Within r2SCAN, a neutral Ru-on-Zr antisite in Zr2RuPd (space group P4/mmm) (32-atom cell) is found to have an electronic DOS in a window of about ±0.4 eV centered on the Fermi energy of 0.696 states/eV per atom.